* O solute at the hcp Ru Σ7 (0001) twist grain boundary, one segregated atom for every 1.33 nm² of boundary: DFT-r2SCAN (remark: this method missed its lab check) min E_seg vs. interstitial solute in bulk Ru (E_seg < 0: segregation favored) -1.23 eV